Relaxed structures from a DFT study of Ge on Hf's site near the interface of monoclinic HfO2(001) on amorphous SiO2

They can include metastable forms and reference structures, such as a clean host or a free molecule. Learned potentials proposed many of the starting structures, and made any amorphous part.

A periodic cell (GeHf49O178Si39, charge -1, net moment 1 μB), relaxed in r2SCAN:
267
Lattice="11.4649 0 0 0.1224 11.5557 0 0 0 26.6217" pbc="T T T"
O 10.477 1.846 0.058
O 0.52 4.047 0.073
O 1.058 6.662 0.092
O 3.467 11.295 0.097
O 2.952 8.655 0.168
O 7.963 8.989 0.18
O 5.66 4.346 0.332
O 2.739 2.247 0.464
O 6.421 6.619 0.468
O 0.607 9.233 0.477
O 7.401 0.25 0.624
O 9.552 5.289 0.586
Ge 4.586 5.964 0.635
Hf 5.635 11.317 0.65
Hf 10.056 9.023 0.941
Hf 0.731 2.225 1.231
Hf 7.532 4.692 1.159
Hf 9.057 0.856 1.368
Hf 4.543 3.006 1.435
Hf 0.183 5.623 1.574
Hf 2.397 10.012 1.562
O 8.139 2.801 1.667
O 3.525 4.787 1.716
Hf 6.93 8.014 1.747
O 1.171 0.319 1.772
O 5.757 9.627 1.808
O 10.618 7.357 2.008
O 5.445 1.41 2.394
O 10.054 10.729 2.372
O 0.904 3.745 2.552
O 7.804 6.106 2.616
O 10.747 1.771 2.714
O 8.62 8.658 2.744
O 6.209 4.076 2.788
O 3.188 8.495 2.755
O 3.872 10.986 2.763
O 1.573 6.253 2.929
O 3.45 2.794 3.238
O 1.097 9.719 3.242
O 8.121 0.63 3.268
O 10.375 5.139 3.29
O 5.834 7.534 3.427
Hf 7.113 2.358 3.635
Hf 0.312 11.549 3.615
Hf 2.595 4.651 3.688
Hf 9.52 6.946 3.737
Hf 4.777 9.317 3.728
Hf 3.959 1.01 4.052
Hf 10.853 3.369 4.143
Hf 1.769 7.945 4.143
Hf 8.654 10.345 4.071
Hf 6.311 5.681 4.208
O 1.912 0.747 4.432
O 6.648 10.043 4.413
O 8.829 3.084 4.472
O 4.306 5.372 4.498
O 11.216 7.573 4.603
O 5.859 1.338 5.03
O 10.52 10.567 5.043
O 1.305 3.648 5.112
O 8.225 5.937 5.187
O 3.67 8.227 5.236
O 11.129 1.482 5.334
O 4.359 10.718 5.35
O 6.583 3.794 5.377
O 8.934 8.404 5.395
O 2.061 6.088 5.46
O 3.58 2.038 5.922
O 1.358 9.011 5.928
O 8.264 11.319 5.911
O 10.492 4.365 5.99
O 5.951 6.613 6.064
Hf 1.573 1.733 6.275
Hf 8.476 4.063 6.342
Hf 10.843 8.628 6.342
Hf 6.277 10.957 6.269
Hf 3.919 6.359 6.393
Hf 9.898 0.421 6.693
Hf 5.309 2.741 6.707
Hf 0.771 5.062 6.789
Hf 7.709 7.349 6.799
Hf 3.105 9.648 6.761
O 8.954 2.231 7.121
O 6.709 9.129 7.102
O 2.142 11.453 7.065
O 4.369 4.526 7.156
O 11.311 6.86 7.252
O 6.205 1.041 7.653
O 1.649 3.351 7.724
O 10.874 10.288 7.65
O 8.578 5.646 7.806
O 3.998 7.95 7.814
O 4.778 10.517 7.939
O 0.089 1.294 7.951
O 7.011 3.628 7.995
O 2.444 5.913 8.067
O 9.348 8.195 8.051
O 8.814 0.08 8.517
O 1.993 9.292 8.524
O 4.279 2.422 8.551
O 11.156 4.71 8.648
O 6.664 7.032 8.703
Hf 7.907 1.871 8.892
Hf 5.666 8.806 8.944
Hf 1.084 11.114 8.874
Hf 3.323 4.201 8.978
Hf 10.235 6.515 9.077
Hf 4.705 0.59 9.28
Hf 0.164 2.892 9.371
Hf 7.104 5.201 9.438
Hf 9.382 9.839 9.352
Hf 2.499 7.55 9.465
O 2.708 0.236 9.684
O 7.397 9.53 9.733
O 9.634 2.44 9.868
O 5.097 4.887 9.873
O 0.532 7.101 9.939
O 11.258 10.12 10.213
O 6.592 0.83 10.251
O 2.026 3.163 10.315
O 8.962 5.386 10.437
O 4.433 7.726 10.42
O 7.331 3.288 10.538
O 5.138 10.222 10.522
O 0.46 0.985 10.551
O 2.83 5.59 10.653
O 9.692 7.913 10.745
O 4.32 1.606 11.082
O 2.112 8.844 11.125
O 8.968 10.956 11.141
O 11.256 3.858 11.274
Hf 2.318 1.193 11.53
O 6.715 6.108 11.542
Hf 9.218 3.622 11.594
Hf 4.713 5.914 11.637
Hf 7.065 10.444 11.603
Hf 0.12 8.248 11.718
Hf 6.135 2.183 11.79
Hf 10.753 11.526 11.833
Hf 3.857 9.457 11.911
Hf 1.562 4.575 12.036
Hf 8.426 7.014 12.367
O 7.541 8.747 12.38
O 3.039 11.14 12.381
O 5.01 3.833 12.502
O 1.469 6.878 12.585
O 11.002 9.832 12.728
O 9.643 1.642 12.807
O 7.209 0.657 12.885
O 2.538 2.871 12.855
O 4.012 7.716 13.031
O 7.608 3.063 13.053
O 9.369 4.911 13.117
O 5.473 10.48 13.096
O 0.695 0.646 13.154
O 10.495 7.056 13.177
O 3.296 5.386 13.284
Si 3.998 3.071 13.547
O 4.775 1.566 13.623
Si 8.249 1.696 13.648
Si 2.722 6.876 13.603
O 0.498 4.772 13.674
Si 10.605 5.572 13.948
Si 5.036 0.017 14.247
O 1.602 9.804 14.273
O 8.097 6.918 14.361
Si 0.838 11.274 14.467
O 3.875 3.488 15.06
O 2.302 7.383 15.09
O 3.945 10.976 15.097
O 10.802 11.021 15.084
O 8.2 1.668 15.275
O 6.14 0.224 15.4
Si 1.6 8.775 15.541
O 10.436 5.393 15.556
O 8.948 9.123 15.57
O 1.546 0.404 15.706
Si 8.232 7.659 15.764
O 11.51 8.61 15.931
Si 10.354 9.761 16.015
Si 6.891 1.369 16.237
Si 2.908 11.097 16.312
O 5.991 2.72 16.442
O 6.763 7.839 16.398
Si 4.597 3.567 16.487
O 2.416 9.584 16.702
O 4.768 5.148 16.76
O 9.032 6.899 16.989
Si 10.265 5.862 17.089
O 3.523 2.962 17.522
O 10.273 10.287 17.527
O 3.434 0.303 17.57
O 0.149 6.595 17.609
O 4.573 7.704 17.65
O 7.224 0.766 17.702
Si 6.09 8.303 17.772
Si 4.2 6.141 17.914
O 6.334 9.888 17.865
O 2.62 5.987 18.112
O 10.034 4.681 18.223
Si 3.09 1.672 18.377
O 1.517 1.673 18.711
Si 7.052 11.065 18.715
Si 1.216 6.372 18.793
Si 10.09 10.555 19.095
O 4.979 5.644 19.24
O 6.668 7.671 19.165
O 8.486 10.662 19.374
O 10.755 0.353 19.475
O 4.003 1.723 19.691
Si 10.728 4.37 19.691
O 0.674 5.171 19.731
O 1.374 7.711 19.663
Si 0.403 1.448 19.872
O 5.969 11.371 19.872
O 11.04 2.821 19.991
Si 6.152 6.41 20.036
O 10.775 9.361 19.956
O 7.387 5.419 20.296
Si 0.764 8.909 20.538
O 1.841 10.132 20.471
Si 4.848 0.782 20.688
O 9.803 4.85 20.93
O 1.207 0.998 21.229
O 5.868 1.719 21.502
Si 8.332 5.011 21.547
O 5.475 6.816 21.461
Si 2.228 11.233 21.615
O 3.833 11.549 21.563
O 5.221 4.191 21.983
O 0.614 8.468 22.089
O 7.753 3.601 22.164
Si 6.252 3.002 22.384
Si 5.037 5.703 22.554
O 8.284 6.214 22.649
O 3.551 5.862 23.11
O 1.782 10.592 23.05
Si 0.837 9.296 23.472
O 6.004 5.828 23.84
O 6.065 2.448 23.905
Si 7.421 6.559 24.001
O 10.866 9.795 24.001
O 10.142 0.701 24.28
O 7.2 8.111 24.342
O 11.361 2.97 24.399
O 1.709 4.825 24.432
O 8.335 10.381 24.471
O 3.542 1.34 24.586
Si 3.255 5.175 24.56
O 1.458 8.362 24.621
O 4.077 3.804 24.787
O 10.678 5.447 24.79
Si 9.857 10.761 24.794
Si 4.793 2.372 24.889
Si 0.351 4.367 25.102
Si 11.109 1.597 25.175
O 8.158 5.804 25.227
Si 7.332 9.416 25.32
O 1.109 0.966 25.627
O 3.694 6.161 25.736
O 5.963 10.193 25.651
Si 9.642 6.147 25.809
Si 2.723 1.012 25.954
O 9.971 7.69 25.999
Si 1.541 8.127 26.243
O 5.232 1.829 26.371
O 10.01 10.8 26.407

A periodic cell (GeHf49O178Si39, charge -2), relaxed in r2SCAN:
267
Lattice="11.4649 0 0 0.1224 11.5557 0 0 0 26.6217" pbc="T T T"
O 10.487 1.855 0.086
O 0.581 4.043 0.079
O 1.058 6.692 0.134
O 2.939 8.695 0.146
O 3.474 11.334 0.083
O 7.961 9.078 0.187
O 7.194 6.524 0.321
O 5.713 4.47 0.423
O 2.778 2.288 0.504
O 9.628 5.247 0.478
O 0.592 9.248 0.5
O 7.39 0.244 0.655
Hf 5.627 11.292 0.683
Ge 4.522 6.135 0.779
Hf 10.009 9.018 0.932
Hf 0.754 2.232 1.238
Hf 7.598 4.74 1.175
Hf 9.05 0.857 1.385
Hf 4.608 3.096 1.463
Hf 0.163 5.619 1.561
Hf 2.4 10.032 1.555
O 8.174 2.749 1.723
Hf 6.912 7.878 1.653
O 1.178 0.32 1.772
O 3.517 4.838 1.763
O 5.739 9.561 1.76
O 10.575 7.345 2.003
O 5.451 1.426 2.413
O 10.056 10.705 2.391
O 0.895 3.753 2.563
O 10.764 1.764 2.729
O 7.79 6.057 2.715
O 3.183 8.491 2.742
O 8.556 8.631 2.723
O 3.908 10.989 2.728
O 6.2 4.045 2.834
O 1.545 6.26 2.941
O 8.131 0.603 3.293
O 3.464 2.811 3.257
O 10.349 5.13 3.281
O 1.114 9.727 3.252
O 5.871 7.52 3.459
Hf 7.13 2.341 3.625
Hf 0.304 11.545 3.615
Hf 2.59 4.657 3.68
Hf 9.497 6.948 3.732
Hf 4.806 9.283 3.685
Hf 3.972 1.013 4.03
Hf 10.848 3.368 4.141
Hf 1.765 7.947 4.131
Hf 8.648 10.31 4.057
Hf 6.307 5.662 4.235
O 1.915 0.75 4.423
O 6.639 10.057 4.404
O 8.833 3.076 4.501
O 4.293 5.378 4.516
O 11.203 7.582 4.596
O 5.857 1.325 5.045
O 10.519 10.551 5.05
O 1.295 3.639 5.121
O 8.229 5.932 5.234
O 3.667 8.213 5.226
O 11.126 1.468 5.339
O 4.35 10.702 5.33
O 6.587 3.784 5.409
O 8.919 8.402 5.39
O 2.044 6.085 5.467
O 3.58 2.027 5.928
O 1.355 9.002 5.932
O 8.262 11.296 5.921
O 10.491 4.365 5.999
O 5.944 6.596 6.099
Hf 6.268 10.961 6.248
Hf 1.575 1.73 6.26
Hf 10.838 8.629 6.328
Hf 8.476 4.059 6.351
Hf 3.909 6.358 6.388
Hf 9.89 0.411 6.684
Hf 5.305 2.733 6.705
Hf 3.108 9.646 6.736
Hf 0.767 5.058 6.784
Hf 7.704 7.344 6.803
O 8.955 2.224 7.135
O 6.693 9.123 7.096
O 2.134 11.447 7.059
O 4.354 4.518 7.16
O 11.3 6.857 7.252
O 6.205 1.04 7.662
O 1.645 3.351 7.73
O 10.87 10.285 7.655
O 8.575 5.644 7.835
O 3.993 7.955 7.812
O 4.769 10.523 7.933
O 0.088 1.293 7.954
O 7.01 3.626 8.011
O 9.341 8.198 8.047
O 2.439 5.918 8.071
O 8.815 0.079 8.524
O 1.991 9.293 8.519
O 4.275 2.42 8.559
O 11.151 4.709 8.658
O 6.662 7.037 8.72
Hf 7.905 1.868 8.892
Hf 5.661 8.809 8.93
Hf 1.083 11.112 8.862
Hf 3.317 4.199 8.969
Hf 10.23 6.516 9.068
Hf 4.705 0.588 9.274
Hf 9.379 9.837 9.344
Hf 0.16 2.887 9.365
Hf 7.102 5.201 9.441
Hf 2.493 7.556 9.451
O 2.706 0.234 9.684
O 7.39 9.541 9.726
O 9.63 2.438 9.881
O 5.089 4.888 9.873
O 0.527 7.108 9.936
O 11.254 10.119 10.215
O 6.587 0.829 10.258
O 2.019 3.159 10.318
O 4.421 7.727 10.418
O 0.456 0.984 10.549
O 7.329 3.289 10.547
O 8.955 5.397 10.461
O 5.132 10.223 10.518
O 2.818 5.588 10.651
O 9.683 7.923 10.735
O 4.317 1.604 11.086
O 2.105 8.855 11.12
O 8.961 10.957 11.144
O 11.251 3.856 11.28
Hf 2.314 1.192 11.521
O 6.702 6.107 11.544
Hf 9.215 3.624 11.597
Hf 4.701 5.92 11.625
Hf 7.057 10.447 11.595
Hf 0.113 8.262 11.703
Hf 6.129 2.186 11.789
Hf 10.744 11.532 11.825
Hf 3.847 9.462 11.902
Hf 1.558 4.573 12.024
Hf 8.417 7.012 12.344
O 7.534 8.746 12.366
O 3.033 11.145 12.388
O 5 3.832 12.503
O 1.458 6.896 12.584
O 10.997 9.842 12.729
O 9.633 1.641 12.819
O 7.198 0.658 12.89
O 2.528 2.87 12.854
O 4.004 7.728 13.031
O 7.598 3.067 13.06
O 9.368 4.906 13.129
O 5.465 10.479 13.098
O 0.679 0.65 13.154
O 10.48 7.063 13.158
O 3.288 5.396 13.276
Si 3.988 3.068 13.542
O 4.763 1.565 13.629
Si 2.714 6.885 13.593
Si 8.237 1.698 13.652
O 0.501 4.785 13.669
Si 10.609 5.587 13.932
Si 5.022 0.016 14.244
O 8.057 6.912 14.339
O 1.595 9.808 14.269
Si 0.818 11.271 14.459
O 3.86 3.492 15.054
O 2.302 7.387 15.086
O 3.932 10.975 15.1
O 10.788 11.01 15.091
O 8.18 1.674 15.282
O 6.121 0.226 15.404
O 10.455 5.444 15.543
Si 1.592 8.775 15.532
O 8.939 9.096 15.563
O 1.527 0.407 15.698
Si 8.181 7.65 15.742
O 11.502 8.596 15.91
Si 10.342 9.74 16.007
Si 6.869 1.374 16.24
Si 2.887 11.101 16.305
O 5.967 2.725 16.45
O 6.714 7.884 16.363
Si 4.572 3.574 16.484
O 2.392 9.59 16.701
O 4.732 5.159 16.757
O 8.933 6.849 16.97
Si 10.21 5.868 17.074
O 3.49 2.97 17.513
O 10.255 10.249 17.525
O 3.407 0.31 17.565
O 4.515 7.724 17.594
O 7.202 0.766 17.704
O 11.486 6.67 17.667
Si 6.033 8.312 17.746
Si 4.112 6.17 17.87
O 6.286 9.896 17.882
O 2.52 6.036 18
O 10.023 4.631 18.151
Si 3.062 1.68 18.371
O 1.488 1.683 18.703
Si 7.025 11.068 18.72
Si 1.153 6.391 18.776
O 6.585 7.647 19.13
Si 10.071 10.541 19.089
O 4.812 5.689 19.24
O 10.733 0.347 19.449
O 8.465 10.65 19.362
Si 10.694 4.355 19.635
O 3.978 1.733 19.68
O 0.648 5.147 19.679
O 1.358 7.697 19.686
Si 0.374 1.446 19.862
O 5.96 11.398 19.886
O 11 2.814 19.983
Si 6.046 6.393 20.006
O 10.763 9.36 19.962
O 7.257 5.348 20.174
O 1.831 10.128 20.472
Si 0.75 8.907 20.55
Si 4.828 0.812 20.692
O 9.728 4.886 20.814
O 1.177 0.993 21.215
Si 8.253 5.055 21.426
O 5.423 6.816 21.444
O 5.834 1.773 21.489
O 3.688 0.015 21.558
Si 2.209 11.237 21.614
O 5.197 4.225 22.049
O 7.732 3.66 22.123
O 0.6 8.473 22.099
Si 6.247 3.036 22.397
O 8.181 6.357 22.398
Si 5.042 5.75 22.608
O 1.766 10.598 23.048
O 3.581 5.933 23.217
Si 0.816 9.306 23.483
O 6.066 5.921 23.836
O 6.129 2.428 23.901
Si 7.505 6.634 23.881
O 10.842 9.813 23.987
O 10.179 0.721 24.288
O 7.288 8.164 24.322
O 11.271 3.026 24.421
O 1.833 4.606 24.424
O 8.331 10.463 24.477
O 3.586 1.428 24.611
Si 3.31 5.167 24.64
O 1.428 8.374 24.632
O 4.267 3.883 24.82
O 10.92 5.589 24.797
Si 9.863 10.794 24.805
Si 4.877 2.41 24.924
O 8.422 5.765 24.855
Si 0.425 4.369 25.108
Si 11.108 1.643 25.197
Si 7.347 9.466 25.32
O 1.14 1.068 25.634
O 5.956 10.216 25.634
Si 9.718 6.166 25.728
O 3.58 6.129 25.869
Si 2.761 1.085 25.973
O 9.966 7.719 25.987
Si 1.519 8.152 26.259
O 5.29 1.885 26.409
O 10.025 10.817 26.414

A periodic cell (GeHf49O178Si39, charge -2), relaxed in r2SCAN:
267
Lattice="11.4649 0 0 0.1224 11.5557 0 0 0 26.6217" pbc="T T T"
O 0.513 4.037 0.037
O 10.526 1.787 0.073
O 1.034 6.651 0.075
O 7.905 8.897 0.118
O 3.482 11.306 0.113
O 2.921 8.652 0.153
O 5.778 4.46 0.296
O 2.715 2.26 0.401
Ge 4.553 5.78 0.4
O 0.582 9.223 0.502
O 7.436 0.213 0.584
O 9.584 5.261 0.593
O 5.574 7.131 0.563
Hf 5.658 11.375 0.671
Hf 10.02 8.991 0.949
Hf 0.759 2.232 1.24
Hf 9.092 0.774 1.378
Hf 4.594 3.03 1.438
Hf 7.693 4.52 1.442
O 3.563 4.927 1.608
Hf 0.16 5.612 1.555
Hf 2.403 10.008 1.564
O 8.192 2.632 1.681
Hf 6.82 8.06 1.723
O 1.184 0.321 1.766
O 5.816 9.774 1.901
O 10.614 7.348 2.008
O 5.393 1.359 2.347
O 7.723 6.27 2.45
O 10.107 10.7 2.374
O 0.896 3.781 2.526
O 10.783 1.768 2.732
O 5.906 3.97 2.728
O 3.202 8.48 2.749
O 8.607 8.699 2.725
O 3.811 10.973 2.811
O 1.552 6.254 2.928
O 3.378 2.805 3.139
O 10.289 5.112 3.248
O 8.135 0.599 3.261
O 1.113 9.72 3.25
O 5.833 7.571 3.459
Hf 7.195 2.462 3.604
Hf 0.33 11.552 3.622
Hf 2.591 4.672 3.683
Hf 9.493 6.973 3.713
Hf 4.78 9.332 3.753
Hf 3.968 1.04 4.018
Hf 6.367 5.593 4.111
Hf 1.772 7.951 4.131
Hf 8.65 10.36 4.067
Hf 10.86 3.376 4.15
O 1.925 0.761 4.435
O 4.309 5.348 4.48
O 6.652 10.048 4.457
O 8.925 2.942 4.601
O 11.2 7.573 4.59
O 5.848 1.364 5.028
O 10.527 10.576 5.047
O 1.321 3.671 5.094
O 8.263 5.932 5.146
O 3.667 8.238 5.24
O 11.173 1.482 5.358
O 6.62 3.807 5.37
O 2.078 6.099 5.448
O 8.932 8.409 5.388
O 4.359 10.739 5.365
O 3.58 2.102 5.877
O 1.359 9.021 5.922
O 8.276 11.343 5.926
O 10.52 4.405 5.983
O 5.984 6.581 6.028
Hf 1.598 1.741 6.269
Hf 8.507 4.068 6.329
Hf 3.968 6.357 6.349
Hf 10.841 8.643 6.326
Hf 6.285 10.986 6.259
Hf 9.908 0.443 6.687
Hf 5.329 2.742 6.671
Hf 0.793 5.084 6.778
Hf 7.7 7.349 6.758
Hf 3.113 9.652 6.752
O 6.712 9.136 7.103
O 2.163 11.468 7.073
O 9.013 2.265 7.186
O 4.39 4.534 7.154
O 11.33 6.88 7.252
O 10.884 10.307 7.647
O 6.226 1.065 7.662
O 1.656 3.37 7.717
O 8.59 5.668 7.792
O 4.014 7.957 7.803
O 4.788 10.533 7.943
O 0.11 1.303 7.968
O 7.027 3.64 7.988
O 9.36 8.211 8.043
O 2.46 5.923 8.06
O 8.82 0.089 8.522
O 4.267 2.415 8.522
O 2.002 9.298 8.519
O 11.159 4.72 8.643
O 6.662 7.034 8.689
Hf 7.92 1.885 8.892
Hf 5.679 8.814 8.926
Hf 1.095 11.122 8.869
Hf 3.334 4.205 8.954
Hf 10.243 6.529 9.056
Hf 4.717 0.602 9.271
Hf 9.388 9.851 9.336
Hf 0.169 2.903 9.362
Hf 7.115 5.209 9.412
Hf 2.51 7.554 9.443
O 2.722 0.232 9.694
O 7.408 9.528 9.739
O 9.648 2.431 9.902
O 5.107 4.887 9.87
O 0.541 7.114 9.932
O 11.261 10.125 10.209
O 6.596 0.833 10.259
O 2.028 3.169 10.308
O 8.964 5.392 10.427
O 4.434 7.73 10.416
O 7.337 3.297 10.535
O 5.15 10.226 10.52
O 0.473 0.99 10.554
O 2.836 5.594 10.643
O 9.698 7.914 10.747
O 4.328 1.629 11.075
O 2.116 8.862 11.117
O 8.974 10.966 11.142
O 11.263 3.88 11.273
Hf 2.329 1.202 11.521
O 6.722 6.128 11.542
Hf 9.224 3.639 11.584
Hf 4.722 5.926 11.617
Hf 7.072 10.45 11.597
Hf 0.128 8.264 11.703
Hf 6.144 2.194 11.784
Hf 10.757 11.54 11.823
Hf 3.856 9.472 11.898
Hf 1.569 4.587 12.02
Hf 8.436 7.026 12.355
O 7.56 8.76 12.392
O 3.053 11.158 12.394
O 5.021 3.842 12.505
O 1.476 6.894 12.573
O 11.017 9.849 12.725
O 9.653 1.647 12.82
O 2.543 2.884 12.847
O 7.212 0.668 12.888
O 4.012 7.745 13.036
O 7.618 3.076 13.05
O 9.38 4.927 13.114
O 5.481 10.486 13.097
O 0.698 0.658 13.155
O 10.505 7.074 13.184
O 3.308 5.405 13.275
Si 4.002 3.08 13.536
O 4.776 1.575 13.623
Si 8.255 1.707 13.645
Si 2.727 6.892 13.59
O 0.514 4.792 13.673
Si 10.618 5.586 13.941
Si 5.035 0.025 14.239
O 1.603 9.81 14.274
O 8.102 6.922 14.362
Si 0.834 11.278 14.458
O 3.868 3.493 15.053
O 2.298 7.386 15.083
O 3.947 10.988 15.1
O 10.8 11.027 15.084
O 8.196 1.682 15.276
O 6.137 0.232 15.399
Si 1.601 8.779 15.536
O 10.439 5.393 15.552
O 8.946 9.131 15.579
O 1.538 0.405 15.706
Si 8.236 7.662 15.76
O 11.511 8.62 15.938
Si 10.354 9.77 16.015
Si 6.887 1.379 16.23
Si 2.903 11.101 16.306
O 5.984 2.728 16.441
O 6.768 7.837 16.403
Si 4.587 3.571 16.477
O 2.42 9.585 16.699
O 4.76 5.152 16.753
O 9.04 6.906 16.988
Si 10.269 5.864 17.081
O 3.514 2.965 17.516
O 10.269 10.301 17.526
O 3.417 0.306 17.573
O 0.158 6.589 17.598
O 4.573 7.709 17.646
O 7.216 0.779 17.7
Si 6.089 8.311 17.768
Si 4.204 6.145 17.91
O 6.33 9.898 17.854
O 2.626 5.989 18.126
O 10.031 4.693 18.229
Si 3.078 1.678 18.373
O 1.504 1.69 18.711
Si 7.042 11.075 18.707
Si 1.216 6.378 18.791
Si 10.081 10.568 19.093
O 4.995 5.649 19.228
O 6.661 7.694 19.17
O 8.477 10.674 19.37
O 10.743 0.369 19.476
O 1.367 7.726 19.646
O 3.99 1.73 19.689
Si 10.721 4.387 19.701
O 0.669 5.186 19.738
Si 0.393 1.462 19.875
O 5.953 11.374 19.861
O 11.031 2.837 19.999
Si 6.152 6.426 20.038
O 10.765 9.372 19.954
O 7.395 5.45 20.302
Si 0.755 8.917 20.531
O 1.828 10.143 20.46
Si 4.834 0.785 20.684
O 9.8 4.873 20.941
O 1.198 1.007 21.227
O 5.859 1.721 21.491
O 5.456 6.826 21.454
Si 8.325 5.024 21.56
Si 2.212 11.236 21.614
O 3.819 11.551 21.556
O 5.228 4.203 21.948
O 7.751 3.596 22.137
O 0.612 8.461 22.075
Si 6.248 3.009 22.367
Si 5.012 5.703 22.538
O 8.25 6.204 22.68
O 3.498 5.822 23.032
O 1.757 10.587 23.038
Si 0.808 9.291 23.466
O 5.952 5.841 23.841
O 6.05 2.483 23.887
Si 7.361 6.604 24.007
O 10.821 9.776 23.956
O 10.116 0.669 24.29
O 1.596 4.807 24.321
O 7.082 8.162 24.256
O 11.324 2.917 24.393
Si 3.142 5.131 24.464
O 8.298 10.367 24.456
O 3.574 1.313 24.582
O 1.419 8.366 24.622
O 4.015 3.8 24.75
O 10.562 5.384 24.774
Si 9.82 10.728 24.785
Si 4.785 2.386 24.88
Si 0.273 4.334 25.074
Si 11.118 1.54 25.177
O 8.067 5.968 25.301
Si 7.262 9.421 25.295
O 1.125 0.887 25.546
O 3.539 6.125 25.654
O 5.925 10.226 25.651
Si 9.592 6.141 25.832
Si 2.72 0.995 25.939
O 10.003 7.669 26.004
Si 1.502 8.13 26.251
O 5.27 1.901 26.357
O 9.988 10.743 26.393
